Compound; Case; Functional; Remark; Result
gaseous IrBr(CO); name: bromo(carbonyl)iridium; ωB97X-D3(BJ); -; "zero-point energy 0.239 eV; lowest harmonic frequency 35 cm^-1; harmonic wavenumber of the highest-frequency mode 2160 cm^-1"
gaseous Ir(O)H2; name: dihydridooxoiridium; ωB97X-D3(BJ); -; zero-point energy 0.459 eV
gaseous MgH(iPr)⁺; doublet, cation of: hydrido(isopropyl)magnesium; ωB97X-D3(BJ); -; zero-point energy 2.591 eV
gaseous W(CO)4(SMe2)⁻; doublet, anion of: tetracarbonyl(dimethyl sulfide)tungsten; ωB97X-D3(BJ); -; zero-point energy 3.002 eV
gaseous FeF(CO); name: carbonylfluoroiron; ωB97X-D3(BJ); -; "zero-point energy 0.255 eV; lowest harmonic frequency 51 cm^-1; harmonic wavenumber of the highest-frequency mode 2127 cm^-1"
gaseous Se(CF3)2; name: bis(trifluoromethyl)selenium; ωB97X-D3(BJ); -; zero-point energy 0.794 eV
gaseous YCp3⁻; doublet, anion of: tris(cyclopentadienyl)yttrium; ωB97X-D3(BJ); more diffuse functions might bind the anion more; zero-point energy 6.824 eV
gaseous GeF⁻; triplet, anion of: fluorogermylidyne radical; ωB97X-D3(BJ); -; "zero-point energy 0.032 eV; harmonic wavenumber (ω_e) 513 cm^-1"